DFT-r2SCAN gives a substitutional nitrogen impurity (N_O) in low-density (4.75 g cm⁻³) amorphous InGaZnO4 (q = 0, bond distances in Å: N-Ga 1.89, N-Ga 1.91, N-In 2.20) (remark: a learned potential made the glass) a Bader effective charge of that N of -1.18 e.
RPBE predicts that CaZn2Al2 (#139) (remark: not checked against measurements) has a Sharvin conductance per unit area through the (001) plane of 0.556 ×10¹⁵ S/m², a Sharvin conductance per unit area through the (100) plane of 0.620 ×10¹⁵ S/m², a Sharvin conductance per unit area through the (110) plane of 0.624 ×10¹⁵ S/m², a Sharvin conductance per unit area through the (101) plane of 0.646 ×10¹⁵ S/m², a Sharvin conductance per unit area through the (111) plane of 0.632 ×10¹⁵ S/m² and a direction-averaged specific Sharvin conductance of 0.627 ×10¹⁵ S/m².
DFT-r2SCAN gives an O atom (bonded to 3 Ga; 2.69 Å from the defect) at an O vacancy holding one H (charge -1; as H on metal; the missing O was bonded to 1 In and 2 Ga; nearest metals Ga at 1.9 Å, Ga at 2.0 Å, In at 2.2 Å, In at 3.1 Å and Ga at 3.2 Å) in amorphous indium-gallium oxide (1:1 In:Ga) (remark: such values missed their lab check; a learned potential made the glass; it may ionize in a larger cell; metals trap two of the electrons, and in HSE06 such forms are almost never as stable as charge +1) a NQCC C_Q for ¹⁷O of 5.94 MHz and a quadrupolar asymmetry of 0.27.
a collision-limit estimate on PBE0-D3(BJ) predicts that the gas-phase reaction SnMe3(NMe2) → SnMe2(NMe2) + Me (remark: not checked against measurements) has a log10 of the upper-bound first-order rate constant (s⁻¹) in the high-pressure limit at 200 °C of -11.0, a log10 of the upper-bound first-order rate constant (s⁻¹) in the high-pressure limit at 300 °C of -5.9 and a log10 of the upper-bound first-order rate constant (s⁻¹) in the high-pressure limit at 400 °C of -2.3.
r2SCAN+rVV10 gives orthorhombic Pca2_1 Hf0.5Zr0.5O2 doped with Si on 6.25% of the cation sites, with uncompensated vacancies on 3.12% of the O sites (cell relaxed to zero stress, single Hf15Zr15Si2O62 SQS, all units switched together through Pbcm, oxygen penetrating the cation planes) (remark: the polar phase is strongly distorted) a mean anion displacement relative to the cations of 0.815 Å and an average dynamical charge per anion along the switching path of -2.06 e.
RPBE on r2SCAN+rVV10 geometries predicts that (001)-oriented polar orthorhombic HfO2 (space group Pca2_1) between short-circuited (111)-oriented aluminum electrodes (monodomain ferroelectric 8 cation layers thick, fcc Al strained to be commensurate with it, sharp interfaces, zero of polarization at cubic fluorite) (remark: the same calculation in HSE06 missed its lab check; the electrode is strained by up to 7.3%) has an n-type SBH (polarization away from the interface) of 1.66 eV, a Φn (P pointing toward the interface) of 1.70 eV, a Schottky barrier for holes ΦBp (P away from the contact) of 2.89 eV and a hole barrier height for polarization directed toward the interface of 2.85 eV.
ωB97M-V//ωB97X-D3(BJ) predicts that gaseous B(CF3)3 (name: tris(trifluoromethyl)borane) (remark: not checked against measurements) has a vertical electron affinity of 2.09 eV, an AEA of 2.63 eV and a vertical photodetachment energy of the anion of 3.12 eV.
r2SCAN+rVV10 predicts that FE PbTiO3 (tetragonal, P4mm, (001) orientation) between the Co-terminated faces of two CoAl(001) electrodes shorted together (17 cation planes thick, ending in TiO2, CsCl-type CoAl strained to fit the film, abrupt single-domain model, at the interface that the polarization points away from) (remark: not checked against measurements) has a number of contacts from film O to electrode Co, normalized by interface area of 13.3 per nm², a d_min(O_film–Co_electrode) of 1.85 Å, a mean contact distance d(O_film–Co_electrode) of 1.85 Å, a number of contacts from film Ti to electrode Co, normalized by interface area of 26.6 per nm², a d_min(Ti_film–Co_electrode) of 2.88 Å and a mean contact distance d(Ti_film–Co_electrode) of 2.88 Å.